DFT results

With r²SCAN+rVV10, we obtain for PdCs2I6 in #225 a Pd-4d N(E_F) per eV per Pd atom of 0.034 and an I-5p N(E_F) per eV per I atom of 0.14.

With r2SCAN, we obtain for Sc3SbN2 in P63/mmc a Sc-3d N(E_F) per eV per Sc atom of 0.59, a Sb-5s N(E_F) per eV per Sb atom of 0.016, a Sb-5p N(E_F) per eV per Sb atom of 0.40 and a N-2p N(E_F) per eV per N atom of 0.045.